Computed values

Compound  Space group  Case  Theory  Remark  Result
cubic AlNiMoTa  F-43m, no. 216  -  PBEsol  -  lowest ω$_{opt}$(Γ) (< 0 if imaginary) 163.1 cm^-1
orthorhombic VTi$_2$Si$_6$  C222, no. 21  -  PBEsol  -  lowest ω$_{opt}$(Γ) (< 0 if imaginary) 129.8 cm^-1; e-ph coupling constant 0.227; 300 K electron mean free path 14.18 nm
cubic ZnCuRuV  F-43m, no. 216  -  MACE-MPA-0 (machine-learned potential)  -  lowest ω$_{opt}$(Γ) (< 0 if imaginary) 154.3 cm^-1
hexagonal SnCoMg$_2$  P6$_3$/mmc, no. 194  uniaxial strain ∥ [11-20]: -2%  SevenNet-0 (machine-learned potential)  -  lowest ω$_{opt}$(Γ) (< 0 if imaginary) 78.48 cm^-1
A15 IrV$_3$  Pm-3n, no. 223  uniaxial strain ∥ [001]: +1.5%  SevenNet-0 (machine-learned potential)  -  lowest ω$_{opt}$(Γ) (< 0 if imaginary) 91.39 cm^-1
orthorhombic Sc$_4$As$_3$S  Cmmm, no. 65  -  r2SCAN  -  lowest ω$_{opt}$(Γ) (< 0 if imaginary) 116.8 cm^-1
tetragonal Sn$_3$AlSr  I4mm, no. 107  -  PET-OMAD-S (machine-learned potential)  doubtful: this method may have relaxed the cell to another structure than the given one  lowest ω$_{opt}$(Γ) (< 0 if imaginary) 49.31 cm^-1
tetragonal BiVNbTi  I4/mmm, no. 139  (100)-plane biaxial strain: +0.5%  PET-OMAD-S (machine-learned potential)  -  lowest ω$_{opt}$(Γ) (< 0 if imaginary) 59.01 cm^-1